First-principles data

[Ce(C2H5O7P2)(OH)(H2O)4](aq), dodecahedral, singlet, ligand bound by 3 phosphoryl O, protonated at alcohol O and phosphoryl O; ligand, in any protonation state: 1-hydroxyethane-1,1-diphosphonate by ωB97M-V/SMD//B3LYP-D4 with no outer waters -> highest occupied orbital eigenvalue εH -9.496 eV, LUMO energy (may be a diffuse state) -1.501 eV, continuum solvation energy -360.3 kJ mol⁻¹, dipole moment 28.10 D
aqueous [Mn(C2H5NO2)(OH)(H2O)4]²⁺, octahedral, quintet, ligand bound by 1 carboxyl O, protonated at amine N; ligand, in any protonation state: glycinate by ωB97M-V/SMD//B3LYP-D4 with no outer waters -> highest occupied orbital eigenvalue εH -10.834 eV, LUMO energy (may be a diffuse state) -1.271 eV, continuum solvation energy -917.8 kJ mol⁻¹, dipole moment relative to the centre of mass 19.30 D